Computed values

The reaction Ru(tmm)(CO)3 → Ru(tmm)(CO)2* + CO* (Ru(tmm)(CO)3 = tricarbonyl(trimethylenemethane)ruthenium) at a full inhibitor layer of butylamine (bound by BuNH2 → C4H10N* + ½ H2; 6.1 per nm²) on clean (111) facet of Cu (1.48 nm² of surface per supercell) was studied in optB88-vdW//r2SCAN+rVV10 (remark: not checked against measurements; a surface atom is drawn up, over an unknown barrier; from a constrained structure, not a true saddle), where its transition-state level, with the zero of energy at the separated reactants equals 4.23 eV, its activation barrier from the adsorbed state equals 4.63 eV and its change in transition-state energy on inhibition, inhibited minus uninhibited, most favourable site on each surface equals 4.27 eV.
Within ωB97M-V//r2SCAN+rVV10, the reaction [C5H9O2]* + HfCl4 → Cl* + [C5H9O2]HfCl3 at a full inhibitor layer of pivalic acid (bound by tBuCOOH + OH* → C5H9O2* + H2O; 2.8 per nm²), less one molecule per cell, on OH-terminated amorphous SiO2 (4.1 OH nm⁻²) (1.45 nm² of surface per supercell) (remark: not checked against measurements; one patch of a glass that a learned potential made; the slab has a lower form) is found to have a transition-state level, with the zero of energy at the separated reactants of 0.25 eV, an activation barrier from the adsorbed state of 1.53 eV, an energy of the adsorbed products relative to the separated reactants of -0.55 eV and a reaction energy including product desorption, relative to the separated reactants of 0.21 eV.